Simulation summary

[r2SCAN+D3(BJ)] Hf1 S1 Se1 in P3m1, (0001) biaxial strain, ε = +3%: unit-cell parameter a = 3.793 angstrom, c-axis lattice parameter = 23.79 angstrom, mass density = 6.487 g cm⁻³, average nearest-neighbour interatomic distance = 2.613 angstrom, shortest Se–neighbor distance in the first coordination shell = 2.672 angstrom, maximum first-shell Se–neighbour separation r_max = 2.686 angstrom